Computed values

At the harmonic transition-state theory on rev-vdW-DF2 level, Si₃H₈* + Br* -> SiH₃SiH₂SiH₂* + HBr* on Si/Ti-terminated C54 TiSi₂ (131) (lattice parameters a < b < c) (remark: this method missed its lab check on barriers; a bond is so stretched that an adsorbate may be little more than its pieces; the saddle has no imaginary mode on a rigid slab; close to its periodic image, so may depend on the cell's size) shows a 300 °C reverse rate constant per site at unit coverages, log10(k/s⁻¹) of 2.7.
According to harmonic transition-state theory on r²SCAN+rVV10//rev-vdW-DF2, H₂O₂* → 2 OH* on Cl-precovered Rh(111) (6.0 Cl/nm²) (1.01 nm² cell) (remark: the same calculation in rev-vdW-DF2 missed its lab check on clean surfaces' barriers; the saddle has no imaginary mode on a rigid slab; the saddle is mainly another motion than the bond's breaking; the slab's lower magnetic state isn't used) has a 300 °C reverse rate constant per site at unit coverages, log10(k/s⁻¹) of -8.3.
At the harmonic transition-state theory on rev-vdW-DF2 level, the reaction HCOOH* → CHOH* + O* on Ru(101̄5) precovered with 0.6 p-cymene per nm² (1.69 nm² cell, cymene: p-cymene) (remark: this method missed its lab check on clean surfaces' barriers; the barrier may be far too high, as the path may not begin at the reactant's lowest pose; the search may have missed a lower arrangement of the layer) shows a 300 °C reverse rate constant per site at unit coverages, log10(k/s⁻¹) of -0.4.
At the harmonic transition-state theory on r²SCAN+rVV10//rev-vdW-DF2 level, the reaction CO2* → CO* + O* on Ir(211) precovered with 9.1 O per nm² (1.09 nm² cell) (remark: the same calculation in rev-vdW-DF2 missed its lab check on clean surfaces' barriers; the layer rearranges into a higher form than its reference, and a lower one may exist; the layer has a lower arrangement that the search missed; the search may have missed a lower arrangement of the layer) shows a 300 °C reverse rate constant per site at unit coverages, log10(k/s⁻¹) of 5.1.